Calculated properties

Task: estimate the r2SCAN+rVV10 result for Ga2CdSiAs4 (I-42m, No. 121).
Answer: average volume per atom 23.1 A^3/atom